Task: estimate the r2SCAN result for N at an interstitial site (N_{i}) in Mg3Y4Si2 in P2/m, No. 10.
Answer: binding energy of one added N atom 3.69 eV, volume that one added N atom takes up 0.3 Å³ and change of the cell's net moment with one N atom added -0.94 μB

Task: estimate the r2SCAN+U result for CaMnHfO4 in Pmc21.
Answer: net magnetic moment 0.00 μB/atom

Task: estimate the HSE06 with spin-orbit coupling result for HfBaSe3 in Pnma, No. 62.
Answer: band gap by HSE06 with spin-orbit coupling 0.67 eV and inversion energy by HSE06 (negative if inverted) 0.67 eV

Task: estimate the r2SCAN result for KNb2CS2 in R-3m.
Answer: shear modulus 66 GPa and Young's modulus 166 GPa

Q: What does r2SCAN give for the (100) surface of Li6AgPb8Cl24 in C2?
A: The surface energy is 0.07 J/m2.

Task: estimate the r2SCAN result for the (001) Ir6K3Ge5Si surface in Imm2, No. 44.
Answer: surface energy 0.39 J/m2

Task: estimate the r2SCAN+U+rVV10 result for Co7Na3O14 in Cm, No. 8.
Answer: volume 10.9 Å³/atom

Q: What does r2SCAN give for Pt3Ni2Mn in Pmmm, No. 47 (remark: the magnetic order is undecided)?
A: The largest atomic moment is 3.98 μB, the magnetisation is 0.94 T, the size of the spin polarisation at Fermi level is 50 % and the lead of parallel spins over the best other order is 3 meV per magnetic atom.

Task: estimate the r2SCAN+rVV10 result for the (-111) BaB38N38 surface in P-1, No. 2.
Answer: ionization energy 4.09 eV

Task: estimate the r2SCAN result for Zn2Hf5N4 in P63/mmc.
Answer: formation energy -1.39 eV/atom

Task: estimate the r2SCAN+rVV10 result for In2Cs3B4N4 in P3m1, No. 156.
Answer: bulk modulus 29 GPa

Q: What does r2SCAN+rVV10 give for BiLi2Cs in P-3m1, No. 164?
A: The shear modulus is 10 GPa and the Young's modulus is 23 GPa.

Q: What does r2SCAN give for ThZnN2 in Pnma, No. 62?
A: The shear modulus is 89 GPa and the Young's modulus is 228 GPa.

Q: What does r2SCAN give for the (0001) surface of Ni4Cu7Ga in P63 (remark: on the NiCuGa side of (0001), next to Ni)?
A: The barrier to splitting adsorbed H2 in r2SCAN is 0.19 eV and the transition-state energy for splitting H2 in r2SCAN is -0.18 eV.

Task: estimate the the study of a defect (r2SCAN, against HSE06's band edges, with one trapped carrier's self-interaction removed) result for Li on the Zn site (LiZn) in Zn17Rb12GeS24 in C2, No. 5.
Answer: dopant's formation energy in mid-gap -0.20 eV

Task: estimate the r2SCAN result for KSi3As3 in Pbam, No. 55.
Answer: bulk modulus 30 GPa